Computed values

[PBEsol on HSE06 geometries] wurtzite AlN in P63mc, Be replacing Al next to Zr replacing Al, charge +1, spin 1/2, about C1 symmetry, nucleus: Be with 3 N at 1.68 to 1.72 Å, part of the defect, 2.61 Å from the atom with the most spin: A_iso(⁹Be) = -0.79 MHz, ⁹Be anisotropic hyperfine parameter b (A∥ = a + 2b) = -0.40 MHz, ⁹Be quadrupole coupling constant = 1.89 MHz, atomic spin population (Voronoi partitioning) = 0.007 electrons
[HSE] h-BN, Be replacing B next to Be replacing B, at the measured lattice, charge -1, spin 1/2, about C2 symmetry, nucleus: Be with 3 N at 1.55 to 1.58 Å, part of the defect, 1.58 Å from the atom with the most spin, mean of 2 alike: A_iso(⁹Be) = 3.67 MHz, ⁹Be anisotropic hyperfine parameter b (A∥ = a + 2b) = -2.09 MHz, ⁹Be quadrupole coupling constant = 2.36 MHz, η_Q = 0.46, atomic spin population (Voronoi partitioning) = 0.018 electrons, s contribution to the site's PAW-sphere spin magnetisation = -0.003 electrons